DFT results

With optB86b-vdW, we obtain for NbCo4Al5 [P4/mmm, no. 123] (remark: doubtful: it includes the strain energy of another functional's geometry) a ΔEf of -0.6 eV atom⁻¹. With mBEEF, we obtain for HfTiNi2SiGe [Cm, no. 8] (remark: doubtful: it includes the strain energy of another functional's geometry) a ΔEf of -0.8 eV atom⁻¹. With PET-OMat-S (machine-learned potential), we obtain for TiV5Mn4 [P4/mmm, no. 123] a ΔEf of -0.2 eV atom⁻¹. Calculations on NbVMo2Pt8 [Fmmm, no. 69] with GGA-PBEsol yield a ΔEf of -0.5 eV atom⁻¹. With PET-OMat-S (machine-learned potential), we obtain for NbW6CN6 [P3m1, no. 156] a ΔEf of -0.4 eV atom⁻¹. With BEEF-vdW, we obtain for Hf4TiVN4 [Cm, no. 8] a ΔEf of -1.4 eV atom⁻¹. With PET-OMat-S (machine-learned potential), we obtain for Ga3SiCN3 [Pm, no. 6] a ΔEf of -0.5 eV atom⁻¹. With vdW-DF-C09, we obtain for Mo4Pd3Pt5 [C2] (remark: doubtful: it includes the strain energy of another functional's geometry) a ΔEf of -0.3 eV atom⁻¹.